DFT results

TiMnAs2 [P-3m1]; r²SCAN; site magnetic moment (max.) 3.78 μB; μ_0M_s 0.70 T; magnitude of the spin polarisation of the Fermi-level density of states 1 %; E(lowest non-FM order) − E(FM) 42 meV per magnetic atom
Ba3CuZn3 [C2/m]; r²SCAN; D_calc 5.18 g/cm³; energy relative to the most stable decomposition products 47 meV per atom; cohesion energy 2.19 eV/atom; total density of states (TDOS) at E_F 0.68 per eV per atom
Ti3Cu2O [P4132], (211) surface; r2SCAN+rVV10; surface energy σ 2.3 J/m2
ordered In0.5Al0.5As [R3m]; HSE06; mean atomic volume 26 Å³ per atom
In3Te2Se2(101) slab [C2/m]; r2SCAN+rVV10; surface energy σ 0.4 J/m2
Nd3AuO [Cmcm]; r²SCAN; mean atomic volume 24 Å³ per atom
PHS2 [Pna2_1]; r²SCAN; heat of formation -0.2 eV/atom
T2-MgAl2C2 [P-3m1]; PBEsol, with HSE06's band energies; acoustic-phonon contribution to the hole resistivity, to the nearest 5% 30 %; momentum scattering time of holes 21 fs; hole mobility μ_h along the tetragonal, trigonal or hexagonal c axis 140 cm² V⁻¹ s⁻¹; mobility of holes along the most favourable axis, computed using full matrix elements 140 cm² V⁻¹ s⁻¹; abs(S) at n_h = 10¹⁸ cm⁻³ (same model) 560 μV/K; valence-band DOS mass m*_DOS based on HSE06 band energies 3.19 mₑ
Ag2MgGeS4 [I-4]; AMSET without the carriers' screening of phonons (r2SCAN's bands fitted to HSE06's, with spin-orbit coupling); electron mobility at 600 K (AMSET) 68 cm² V⁻¹ s⁻¹; peak n-type thermoelectric power factor S²σ at 600 K from AMSET 4.1 μW/(cm K²); AMSET-predicted Seebeck coefficient α at 600 K for 10¹⁹ cm⁻³ electron doping -210 μV/K; maximum n-type thermoelectric figure of merit at 600 K for an assumed κ_L 0.21; second-best-axis μ_n at 600 K computed with AMSET 66 cm² V⁻¹ s⁻¹; Fröhlich scattering rate for electrons in the pristine material at 600 K 87.4 per ps
SnP3 [R-3m]; r2SCAN+rVV10; K_0 52 GPa
InAsSe(100) slab [Pbam]; r2SCAN+rVV10; surface energy σ 0.2 J/m2
SrIn2N2 [R-3m]; strained cells' stresses (r2SCAN); AMSET input longitudinal modulus 180 GPa
BaIn2Te4 [Cccm]; MPB, on r2SCAN+rVV10 with the gap of HSE06; min. wavelength for anomalous dispersion (negative β_2) in a waveguide 838 nm
BaSi(PO4)2 [C2/m]; r2SCAN0; heat of formation -2.9 eV/atom
ScRhSi2 [Pnma]; r²SCAN; K_0 150 GPa
Heusler Co2MnSi [Fm-3m]; r²SCAN; D_calc 7.66 g/cm³; energy relative to the most stable decomposition products -72 meV per atom; cohesion energy 4.83 eV/atom; total density of states (TDOS) at E_F 0.28 per eV per atom
Y4ZrN5(31-2) slab [C2/m]; r²SCAN; surface energy σ 1.2 J/m2
Zn4B6O12Se [I-43m]; Boltzmann equation in r2SCAN; mean relative spectral width of the phonon modes at 300 K from Boltzmann transport theory at the r²SCAN level 0.91 %
CaCu2O4 [I41/a]; Boltzmann equation in r2SCAN; wave-like tunneling fraction of the lattice thermal conductivity at 300 K from the Boltzmann transport equation with r2SCAN 1.96 %; ratio of maximum to minimum directional lattice thermal conductivity at 300 K from the Boltzmann transport equation with the r2SCAN functional 1.33; lattice thermal conductivity along the least conductive direction at 300 K (BTE, r2SCAN) 15.06 W/m·K; mean relative spectral width of the phonon modes at 300 K from Boltzmann transport theory at the r²SCAN level 0.96 %; directionally averaged lattice thermal conductivity κ_L at 300 K from the r2SCAN phonon BTE 16.71 W/m·K
wurtzite GaP; r2SCAN's bands fitted to HSE06's (with spin-orbit coupling); input bandgap (HSE06+SOC) 2.17 eV
NbSbO5 [C2/c]; r2SCAN+rVV10; net spin moment 0.0 μ_B/atom
HgZn2Te3 [Cc]; r²SCAN; phononic thermal conductivity κ_ph parallel to the crystallographic a axis at 300 K from the BTE at the r2SCAN level 1.79 W/m·K; r2SCAN lattice thermal conductivity κ_L in the b direction at 300 K from the phonon Boltzmann equation 1.52 W/m·K; c-axis κ_lat at 300 K from first-principles Boltzmann transport (r²SCAN) 1.92 W/m·K; r2SCAN BTE mean free path Λ_50 at 50% thermal conductivity accumulation at 300 K 116.9 nm; isotopically pure average lattice thermal conductivity at 300 K (r2SCAN, BTE) 1.77 W/m·K; τ_4ph⁻¹/τ_tot⁻¹ for heat-carrying modes (r2SCAN-BTE, T = 300 K) 22.8 %
ZnBe3Te4 [I-42m], temperature: 300; Boltzmann equation in r2SCAN; directionally averaged lattice thermal conductivity κ_L at 300 K from the r2SCAN phonon BTE 21.53 W/m·K; lattice thermal conductivity along the least conductive direction at 300 K (BTE, r2SCAN) 20.14 W/m·K; ratio of maximum to minimum directional lattice thermal conductivity at 300 K from the Boltzmann transport equation with the r2SCAN functional 1.10; mean phonon Γ/ω (r2SCAN, 300 K) 0.4 %; wave-like tunneling fraction of the lattice thermal conductivity at 300 K from the Boltzmann transport equation with r2SCAN 0.35 %
ZrTi2C(100) slab [Cmmm]; r²SCAN; surface energy σ 1.9 J/m2
Li6ZnCl8 [Fm-3m]; HSE06; heat of formation -1.8 eV/atom
zircon-type ScAsO4 [I41/amd]; r2SCAN+rVV10; elastic shear modulus 79 GPa; Young modulus 204 GPa
NaAcS2 [R-3m], temperature: 300, grain: 20; Boltzmann equation in r2SCAN; directionally averaged lattice thermal conductivity κ_L at 300 K from the r2SCAN phonon BTE 2.02 W/m·K; lattice thermal conductivity along the least conductive direction at 300 K (BTE, r2SCAN) 1.13 W/m·K; ratio of maximum to minimum directional lattice thermal conductivity at 300 K from the Boltzmann transport equation with the r2SCAN functional 2.19; mean relative spectral width of the phonon modes at 300 K from Boltzmann transport theory at the r²SCAN level 4.55 %; wave-like tunneling fraction of the lattice thermal conductivity at 300 K from the Boltzmann transport equation with r2SCAN 4.08 %; average lattice thermal conductivity at 300 K for a grain size of 20 nm (r2SCAN) 1.05 W/m·K
ZnSb2F8 [C2/m]; optB86b-vdW; heat of formation -2.4 eV/atom
BaMnTeO6 [P312], gap: own, wavelength: 193, period: 100, width: 30, height: 150; r2SCAN+U, with independent particles; refractive index n of the film at 193 nm 1.50; k (film, λ = 193 nm) 0.68
half-Heusler MgPdSb [F-43m]; GGA-PBEsol; elastic shear modulus 33 GPa; Young modulus 89 GPa
delafossite CuAlO2 [R-3m]; PBEsol, with the gap widened to HSE06's; optical dielectric constant ε_∞ with the gap opened to match HSE06 4.7; static dielectric constant ε_0 with a scissor correction to the HSE06 gap 8.5
LiFeF3 [Cmc2_1]; r2SCAN+U; K_0 78 GPa